Computed values

[rev-vdW-DF2] MoO2Cl2(ads) on β-Mo2N(001) (Mo/N-term.): shortest Mo-Mo bond length at the adsorbate/surface interface = 2.71 Å, minimum adsorbate–surface Cl–Mo distance = 2.47 Å, minimum adsorbate–surface O–Mo distance = 1.98 Å, d_Mo–Cl of the adsorbed species = 2.52 Å, maximum Mo-O bond length within the adsorbate = 1.85 Å
[rev-vdW-DF2] MoCl4 on Mo(110) with 10.7 preadsorbed H atoms per nm², 1.12 nm² cell (remark: it may split as it lands): shortest Mo-Mo bond length at the adsorbate/surface interface = 2.52 Å, minimum adsorbate–surface Cl–Mo distance = 2.52 Å, maximum Mo-Cl bond length within the adsorbate = 2.58 Å